[PBE+D3(BJ)] In6 S1 Se4 Te1 (Cm, monoclinic), two-dimensional structure, 1 layer: hole mass (harmonic mean over directions) = 0.301 m_e